cadmium iodide, Ag on the Cd site (Ag$_\text{Cd}$) in a sheet, substitution level 1/12 by HSE03 → theoretical widest DOS gap near the Fermi level E$_{F}$ 2.684 eV, theoretical HOMO-LUMO gap 0.150 eV, net spin magnetisation per cell 1 μ_B, largest single-site spin moment (m$_{max}$) 0.208 μ_B